Calculated properties

According to r²SCAN+rVV10, non-polar orthorhombic (Pbcn) HfO2 with C on 3.12% of the anion sites and compensating vacancies on 3.12% of the O sites (Hf32C2O60 supercell, cell shape and volume relaxed to zero stress) has a mean q_B(Hf) of 2.69 e, a mean q_B(O) of -1.37 e and a mean q_B(C) of -1.97 e.
According to r²SCAN+rVV10, antipolar orthorhombic Pbca Hf0.5Zr0.5O2 (film constrained in plane to the (011) net of the polar phase, biaxially strained by +2%, own lowest-energy orientation, alloy modeled by one Hf16Zr16O64 SQS) has a mean q_B(Hf) of 2.73 e, a mean q_B(Zr) of 2.69 e and a mean q_B(O) of -1.36 e.
At the r²SCAN+rVV10 level, anion-site Se-doped P21/c monoclinic Hf0.5Zr0.5O2 at 6.25% of anion sites (zero pressure, one Hf16Zr16O60Se4 SQS) shows a mean q_B(Hf) of 2.71 e, a mean q_B(Zr) of 2.61 e, a mean q_B(O) of -1.35 e and a mean q_B(Se) of -1.04 e.